compound, case, theory, remark, etch product desorption energy [eV]
(-111) HfF4, "reaction Hf(Me2amd)2* + 2 F* → Hf vacancy + HfF2(Me2amd)2(g) (Me2amd = N,N'-dimethylacetamidinate) at a top Hf atom (originally bonded to 6 F), 1.78 nm² cell", ωB97M-V//r2SCAN+rVV10, not checked against measurements, 4.22
defective α-AlF3(01-12) surface with one AlF3 added as an ad-unit, "reaction Al(dmae)2* + F* → AlF(dmae)2(g) (dmae = 2-dimethylaminoethoxide) at the added Al atom (originally bonded to 5 F), 1.92 nm² cell", RPBE//r2SCAN+rVV10, not checked against measurements, 0.24
"fluorinated monoclinic HfO2(-111), with 18.3 F per nm²", "reaction Hf(PMe3)2* + 4 F* → Hf vacancy + HfF4(PMe3)2(g) at a top Hf atom (originally bonded to 6 F; already out on the surface, 6.3 Å from its lattice site), in a rebuilt form of the surface, 1.31 nm² cell", ωB97M-V//r2SCAN+rVV10, "not checked against measurements; a state may be metastable; the surface has many rebuilt forms, and lower ones may exist; the surface is metastable, as it has a lower form", 4.04
bare α-Al2O3(0001), "reaction AlCl3(CO)2* + 3 H* (on O) → Al vacancy holding 3 H + AlCl3(CO)2(g) at a top Al atom (originally bonded to 3 O), 1.37 nm² cell", ωB97M-V//r2SCAN+rVV10, not checked against measurements; a state may be metastable; the last uptake includes an O atom's return to its site, 2.72